Simulation summary

| Formula | Theory | Remark | Barrier to pass through the sheet from its deepest site [eV] |
|---|---|---|---|
| one Ti atom on free-standing pristine monolayer GaS | r2SCAN+rVV10 | not checked against measurements; the highest hop lies on one face, not in the crossing; a lower state that displaces an atom of the sheet isn't counted | 0.82 |
| single Nb atom on free-standing ML 1H-MoSe2 with a pair of nearest-neighbour vacant Se columns | r2SCAN+rVV10 | not checked against measurements; leaving the opening costs more | 0.86 |
| one Hf atom on defect-free freestanding single-layer 1T-TiS2 | HSE06+rVV10 on r2SCAN+rVV10 geometries | not checked against measurements; a lower state that displaces an atom of the sheet isn't counted | 1.59 |
| one Ru atom on free-standing pristine monolayer 1H-WSe2, at 2% biaxial tension | RPBE on r2SCAN+rVV10 geometries | not checked against measurements | 1.03 |